First-principles data

tetragonal Al₅LaY₄ (P4/mmm, #123), neutral missing Y atom (site 2 of 2), 40-atom supercell / v2-sregTM / density of states within about 0.4 eV of the Fermi level 0.555 states/eV per atom
monoclinic AgAl₄Ti₃ (P2/m, #10), neutral missing Ag atom, 32-atom supercell / MS2 / density of states within about 0.4 eV of the Fermi level 0.709 states/eV per atom
monoclinic S₇SeV₂W₂ (Cm, #8) / r²SCAN+D3(BJ) / density of states within about 0.4 eV of the Fermi level 0.196 states/eV per atom / spin polarisation near the Fermi level -52.32 % / largest spin moment on one atom 0.944 μB
tetragonal Sb₂U (P4/nmm, #129), P substituting for Sb (5-fold site), 1 of 16 replaced / TASK / density of states within about 0.4 eV of the Fermi level 1.099 states/eV per atom / spin polarisation near the Fermi level 4.10 % / largest spin moment on one atom 2.274 μB
ZrIr7 (Fm-3m), neutral H interstitial, 32-atom cell / DFT (LDA) / density of states within about 0.4 eV of the Fermi level 0.725 states/eV per atom
tetragonal SiZr₂ (I4/mcm, #140), Cd substituting for Si, 25% Cd-doped / DFT-HSE06 / density of states within about 0.4 eV of the Fermi level 0.529 states/eV per atom
Ca2Zn4InGa3 (P-4m2) / DFT-HSE06 / density of states within about 0.4 eV of the Fermi level 0.284 states/eV per atom
monoclinic Cu₃Sr (C2/m, #12) / BEEF-vdW / density of states within about 0.4 eV of the Fermi level 0.442 states/eV per atom
Y2Pd9Te (P4/mmm), Bi substituting for Y, 1 in 4 / BEEF-vdW / density of states within about 0.4 eV of the Fermi level 0.485 states/eV per atom
orthorhombic AgCo₈CuNb₄W₂ (Fmmm, #69) / DFT-r2SCAN / density of states within about 0.4 eV of the Fermi level 0.843 states/eV per atom / energy of mixing from Nb2WCo4Ag and Nb2WCo4Cu in the Pmmm structure 5.044 meV/atom
trigonal Ni₄Si₂Zr₃ (P31m, #157), neutral missing Ni atom (12-fold site), 27-atom supercell / DFT-r2SCAN / density of states within about 0.4 eV of the Fermi level 0.742 states/eV per atom
tetragonal AuCuPtTi (I4̄m2, #119), neutral missing Au atom, 32-atom supercell / DFT-r2SCAN / density of states within about 0.4 eV of the Fermi level 0.589 states/eV per atom
Ca6Pd5Ag (Cmmm), neutral Ca-on-Pd antisite (site 3 of 3), 36-atom cell / DFT-PBEsol / density of states within about 0.4 eV of the Fermi level 0.380 states/eV per atom
monoclinic Co₆Hf₂Si₆Zr (C2/m, #12) / DFT-PBEsol / density of states within about 0.4 eV of the Fermi level 0.554 states/eV per atom
CrPd8 (I4/mmm) / MS-B86bl / density of states within about 0.4 eV of the Fermi level 1.248 states/eV per atom / spin polarisation near the Fermi level 29.79 % / largest spin moment on one atom 2.912 μB
orthorhombic Au₃Cu₅ (Cmmm, #65) / DFT-PBEsol / density of states within about 0.4 eV of the Fermi level 0.280 states/eV per atom
half-Heusler MnPtSn (F-43m) / DFT-PBEsol / density of states within about 0.4 eV of the Fermi level 0.595 states/eV per atom / spin polarisation near the Fermi level -13.67 % / shear modulus (Hill average) 29.65 GPa / Young's modulus (Hill average) 82.11 GPa / elastic constant C11 150.8 GPa / elastic constant C12 103.0 GPa
tetragonal Cu₃Ni (P4/mmm, #123), neutral missing Ni atom, 32-atom supercell / BEEF-vdW / density of states within about 0.4 eV of the Fermi level 0.646 states/eV per atom / spin polarisation near the Fermi level -8.79 % / net spin moment of the cell 0.739 μB / largest spin moment on one atom 0.247 μB
kingstonite (Rh₃S₄) / DFT-r2SCAN / density of states within about 0.4 eV of the Fermi level 0.254 states/eV per atom
rhombohedral AsIn₇Sb₆ (R3m, #160), neutral missing In atom (site 7 of 7), 42-atom supercell / DFT-HSE06 / density of states within about 0.4 eV of the Fermi level 0.196 states/eV per atom
trigonal Ba₃Hf₂InO₉ (P3̄m1, #164), Sr substituting for Ba (site 1 of 2), 1 of 6 replaced / DFT-r2SCAN / density of states within about 0.4 eV of the Fermi level 0.733 states/eV per atom
NiS₆Ta₂, atomically thin sheet / DFT-r2SCAN (remark: doubtful) / density of states within about 0.4 eV of the Fermi level 0.135 states/eV per atom
InGaAlSb3 (Amm2) / DFT-r2SCAN / density of states within about 0.4 eV of the Fermi level 0.324 states/eV per atom
tetragonal AlPd₄Sr₂Zn₃ (P4̄m2, #115), Tl substituting for Al, 1 of 4 replaced / optB88-vdW / density of states within about 0.4 eV of the Fermi level 0.419 states/eV per atom
1T-Se₂Ti / r²SCAN+D3(BJ)-ATM / density of states within about 0.4 eV of the Fermi level 0.287 states/eV per atom
tetragonal Pt₃RuSi₄Zr₂ (P4̄m2, #115), Ta substituting for Zr, 1 of 8 replaced / DFT-r2SCAN / density of states within about 0.4 eV of the Fermi level 0.282 states/eV per atom
YCo2Ga2 (I4/mmm), Lu substituting for Y, 1 in 5 / optB88-vdW / density of states within about 0.4 eV of the Fermi level 0.692 states/eV per atom
Nb2MoS6, sheet / DFT-r2SCAN / density of states within about 0.4 eV of the Fermi level 0.594 states/eV per atom
cubic GaMo₆Pt (Pm3̄, #200), neutral missing Ga atom, 32-atom supercell / AM05 / density of states within about 0.4 eV of the Fermi level 0.819 states/eV per atom
D019 Fe₃Ge, Pb substituting for Ge, 16.7% Pb-doped / DFT-HSE06 (remark: doubtful: the cells may be in different spin or electronic states, so their differences needn't come from the stated change) / density of states within about 0.4 eV of the Fermi level 0.342 states/eV per atom / spin polarisation near the Fermi level -31.08 % / net spin moment of the cell 52.6 μB / largest spin moment on one atom 3.108 μB
tetragonal FeNbO₆Pb₂ (I4/mmm, #139), Bi substituting for Pb, 1 of 6 replaced / BEEF-vdW (remark: not the ground state) / density of states within about 0.4 eV of the Fermi level 0.211 states/eV per atom / spin polarisation near the Fermi level -91.89 % / net spin moment of the cell 14 μB / largest spin moment on one atom 3.901 μB
MoRu2Ni (P4/mmm) / DFT-HSE06 / density of states within about 0.4 eV of the Fermi level 0.469 states/eV per atom